Simulation summary

| crystal | space group | system | theory | remark | result |
|---|---|---|---|---|---|
| InAl2P3 | Cc | (010) surface, 17.8 Å film | HSE | - | ionization energy 5.99 eV |
| Pt2Ir2La2P3 | I-4m2, tetragonal | - | BEEF-vdW | - | density of states within about 0.4 eV of the Fermi level 0.392 states/eV per atom |
| Nb3Ta2HfC6 | P3m1, trigonal | N(C) defect (site 5 of 6), sublattice concentration 1/24 | MACE-MPA-0 (machine-learned potential) | - | substitution energy -0.94 eV |
| Sn2AuPtSr | - | (100) film, approximately 9 Å thick, indexed in the unit cell of the ordered structure | mBEEF | doubtful | density of states within about 0.2 eV of the Fermi level 0.497 states/eV per atom |
| Rb3LaCl6 | R-3 | Se substituting for Cl, 1 in 18 | r2SCAN+D3(BJ) | - | net spin moment of the cell 1 μB; largest spin moment on one atom 0.736 μB |
| Ti4Rh3 | R-3 | - | optB86b-vdW | - | density of states within about 0.4 eV of the Fermi level 1.109 states/eV per atom |
| H2CuSeO5 | P-1, triclinic | - | GGA-PBEsol | - | largest spin moment on one atom 0.649 μB |
| Bi4InAlSe8 | P2/m, monoclinic | - | SG4 | doubtful: the cell and its end members may not have kept one structure | energy of mixing from InBi2Se4 and AlBi2Se4 in the Pbam structure 13.50 meV/atom |
| BaSr2Cu3As3 | R32 | - | PBEsol+D3 | doubtful: it includes the strain energy of another functional's geometry | formation energy -0.74 eV/atom |
| ScSmGe | I4/mmm, tetragonal | - | r²SCAN | - | formation energy -0.79 eV/atom |
| Pd2TiSc (1 1 0) | P4/mmm, tetragonal | 4.5 Å thick | SOGGA | doubtful: it includes the strain energy of another functional's geometry | surface energy 1.54 J/m2 |
| β-NaFeO2-type InLiS2 (1 0 0) | - | 13.8 Å thick | HSE | - | surface energy 0.53 J/m2 |
| Ti3Sn | Pm-3m | Bi substituting for Sn, 1 in 8 | HSE | - | substitution energy 0.66 eV |
| CoRuSc2 (1 1 0) | Fm-3m, cubic | 6.6 Å thick | HSE | - | density of states within about 0.2 eV of the Fermi level 0.678 states/eV per atom |
| AlCo2RuC | P4/mmm, tetragonal | Co(Ru) (q = 0) defect, vs. pure elements, 30 atoms/cell | PET-OMat-S (machine-learned potential) | - | formation energy -0.01 eV |
| Cs2GeCl5Br | I4mm, tetragonal | Se(Br) defect, sublattice concentration 1/4 | r²SCAN | - | lattice constant a 7.468 Å; lattice constant c 10.18 Å; mean distance from the doped site to its nearest neighbour 2.412 Å; change in volume per atom 0.012 % |
| Au2Pt | I4/mmm, tetragonal | Ni(Pt) defect, sublattice concentration 1/9 | r2SCAN+rVV10 | - | density of states within about 0.4 eV of the Fermi level 0.502 states/eV per atom |
| Au2ScMg | P63/mmc, hexagonal | Va(Au) (q = 0) defect, vs. pure elements, 32 atoms/cell | HSE | doubtful: it includes the strain energy of another functional's geometry | formation energy 1.81 eV |
| Sn4Ru | Ccce, orthorhombic | - | PET-OMAD-S (machine-learned potential) | - | volume 22.9 Å³/atom |
| TiTa2SiC4 | P3m1, trigonal | - | PET-OMAD-S (machine-learned potential) | - | volume 12.8 Å³/atom |
| Mg2PdAu6 | C2/m | (010) surface, 5.9 Å film | GGA-PBEsol | - | work function 4.67 eV |
| PdPt6Ca3B2 | C2/m, monoclinic | Va(B) (q = 0) defect, vs. pure elements, 36 atoms/cell | r²SCAN | - | formation energy 1.12 eV |
| Pd6Y2B | Fm-3m, cubic | Co(Pd) defect, sublattice concentration 1/24 | r²SCAN | - | density of states within about 0.4 eV of the Fermi level 0.390 states/eV per atom |
| FeCo2AlC | P2/m | Mn substituting for Fe, 1 in 6 | GGA-PBEsol | - | density of states within about 0.4 eV of the Fermi level 0.799 states/eV per atom; spin polarisation near the Fermi level -18.12 %; net spin moment of the cell 6.77 μB; largest spin moment on one atom 1.347 μB |
| Cd3S2Te | P63mc, hexagonal | Ga(Cd) defect (next to 1 S and 3 Te), sublattice concentration 1/18 | GGA-PBEsol | - | calculated gap between filled and empty levels 0.000 eV |
| In2CoSc3 | P4/mmm, tetragonal | Co(i) (q = 0) defect, vs. pure elements, 24 atoms/cell | GGA-PBEsol | - | formation energy 1.37 eV |
| KNaMoO2F4 | P4/nmm | (100) surface, 9.0 Å film | HISS | - | calculated band gap 4.13 eV |
| MnSbSe2Br (0 1 0) | Pnma, orthorhombic | 7.9 Å thick | r2SCAN+rVV10 | not the ground state; doubtful: it includes the strain energy of another functional's geometry | surface energy 0.47 J/m2 |
| Al4Zn3La2Mg | P-4m2, tetragonal | Mg(La) (q = 0) defect, vs. pure elements, 30 atoms/cell | r²SCAN | - | formation energy 2.99 eV |
| Sc5As2Se2 | Cmce, orthorhombic | Lu(Sc) defect (next to 4 As and 2 Se), sublattice concentration 1/20 | r²SCAN | - | density of states within about 0.4 eV of the Fermi level 0.751 states/eV per atom |
| Pt3Sn2 | Pnma | - | N12 | doubtful: it includes the strain energy of another functional's geometry | formation energy -0.49 eV/atom |
| Cu3In2 | P-3m1 | (0001) surface, 16.1 Å film | vdW-DF3-opt1 | doubtful: it includes the strain energy of another functional's geometry | surface energy 1.08 J/m2 |